Simulation summary

Within an optimally tuned hybrid with spin-orbit coupling, Cu2InAlSe3S [P1] is found to have a calculated band gap of 1.7 eV.

Cu8Ga7AlO16 [P1] was studied in r²SCAN, where its shear modulus equals 28 GPa and its modulus of elasticity equals 76 GPa.

A (110) slab of L21 MgNi2Sb (no spin) was studied in r2SCAN+rVV10, where its surface energy σ equals 1.1 J/m^2.

Within r²SCAN, Na3TlAg2O6 [C2/m] is found to have an ε_elec from r2SCAN of 5.40.

WCoB [Pnma] was studied in r²SCAN, where its shear modulus equals 215 GPa and its modulus of elasticity equals 537 GPa.

ZnAlSbTe [Pmn2_1] was studied in HSE, where its calculated band gap equals 2.1 eV.

Within HSE, Mo2Te3Se [P3m1] is found to have a calculated direct gap E_g^dir of 1.13 eV and a calculated electronic band gap E_g with SOC included of 0.94 eV.

W5Si3 [I4/mcm] was studied in GGA-PBEsol, where its mean atomic volume equals 14 Å³ per atom.

Within r2SCAN+rVV10, a neutral missing bismuth atom in Bi2SnSe4 [R-3m] (Bi-rich) is found to have a defect formation enthalpy ΔH_f of 2.4 eV.

Within r2SCANh, Zn8TiSn15O40 [Cm] is found to have a mean atomic volume of 13 Å³ per atom.

vacancy-ordered double perovskite Rb2SnBr6 was studied in r²SCAN, where its ΔH_f equals -1.4 eV per atom.

Within the study of a defect (r2SCAN+rVV10, against HSE06's band edges), a silicon-on-tellurium substitution in Zn5Te4Se [P3m1] is found to have a ΔH_f of the defect at E_F = E_VBM + E_g/2 in its most favorable growth limit of 2.00 eV.

layered perovskite Sr2Nb2O7 [Cmc2_1] was studied in HSE, where its n-type Fermi surface complexity factor N_v*K* from HSE06 equals 1.2, its m_e* (HSE06, lightest direction) equals 0.61 m_0, its HSE06 electron effective mass along the heaviest direction equals 5.58 m_0, its HSE06 minimum direct CB1–CB2 splitting near the CBM equals 0.11 eV, its assured HSE06 conduction-band complexity factor equals 1.2 and its assured electron DOS mass m_de calculated with the HSE06 hybrid functional equals 1.46 m_0.

Within r²SCAN, Sr2Ru2O7 [Fd-3m] is found to have a site magnetic moment (max.) of 1.43 μ_B, a saturation magnetisation μ_0M_s of 0.01 T, a Fermi-level spin polarization magnitude of 61 % and an energy of the lowest non-ferromagnetic order relative to the ferromagnetic state of -93 meV per magnetic atom.

Ti4Pb [I4/m] was studied in r²SCAN, where its shear modulus equals 53 GPa and its modulus of elasticity equals 136 GPa.

Within r²SCAN, the (01-15) surface of HfNi6Si4 [R-3m] is found to have a work function Φ of 4.9 eV.